DFT results

At the WC level, C11b WSi₂(100) surface (d_slab = 6.5 Å) shows a density of electronic states g(E) within roughly 0.2 eV on either side of the Fermi level of 0.711 states/eV per atom.
According to PBEsol, a (101)-oriented film of MnGa (approximately 9 Å thick, {111} in cubic notation, with tin replacing the outermost gallium) has a density of electronic states g(E) within roughly 0.2 eV on either side of the Fermi level of 0.665 states/eV per atom, a spin polarization around the Fermi energy of -16.90 % and a maximum spin magnetic moment on a single atom of 2.692 Bohr magnetons.
According to LDA, ZrTaC2 (P4/mmm) has a density of electronic states g(E) within roughly 0.2 eV on either side of the Fermi level of 0.291 states/eV per atom and an average Fermi velocity of 7.273 10⁵ m/s.
At the LDA level, a free-standing 2D crystal of TaSTe (R3m) (2 layers thick) shows a density of electronic states g(E) within roughly 0.2 eV on either side of the Fermi level of 0.986 states/eV per atom.
At the PBE level, the (0001) surface of hcp Au (P63/mmc) (4.8 Å film) (remark: doubtful) shows a density of electronic states g(E) within roughly 0.2 eV on either side of the Fermi level of 0.314 states/eV per atom.
At the PBE level, CoCu₄ (C2/m) shows a density of electronic states g(E) within roughly 0.2 eV on either side of the Fermi level of 0.712 states/eV per atom, a spin polarization around the Fermi energy of -52.50 % and a maximum spin magnetic moment on a single atom of 1.371 Bohr magnetons.
According to PBEsol, Co3Fe (Pm-3m) (remark: doubtful) has a density of electronic states g(E) within roughly 0.2 eV on either side of the Fermi level of 1.010 states/eV per atom.
At the r2SCAN level, TaW₂(101̄0) surface (P3̄m1) (d_slab = 7.9 Å) shows a density of electronic states g(E) within roughly 0.2 eV on either side of the Fermi level of 0.912 states/eV per atom.